DFT results

r2SCANh run on Ca2Si2Sb3P (space group C2) finished: volume = 28.4 Å^3/atom
r2SCAN meta-GGA run on AsS2 (space group C2) finished: volume = 25.4 Å^3/atom
r2SCAN meta-GGA run on BiPtS (space group P213) finished: volume = 21.4 Å^3/atom
HSE06 hybrid DFT run on ScAl(BO3)2 (space group R-3) finished: volume = 8.9 Å^3/atom